Simulation summary

crystal	symmetry	case	functional	remark	result
diamond (carbon)	-	rhenium substitutional, in its lowest form at each charge	HSE06	-	elastic dipole P at charge -1, Fermi level at the valence band maximum, with Pij = P δij (positive for expansion of the host) 42.7 eV
platinum	-	gallium substitutional	RPBE	the same calculation in PBEsol missed its lab check	isotropic elastic dipole (positive for lattice expansion) -1.5 eV
Ni	Fm-3m	vacancy of Ni, in the lowest form on its migration path	PBEsol	the same calculation in RPBE missed its lab check	isotropic elastic dipole (positive for lattice expansion) -5.4 eV
gallium(III) phosphide	-	tungsten-on-gallium substitution, in its lowest form at each charge	r2SCAN	not checked against measurements	elastic dipole P at charge -1, Fermi level at the valence band maximum, with Pij = P δij (positive for expansion of the host) 0.7 eV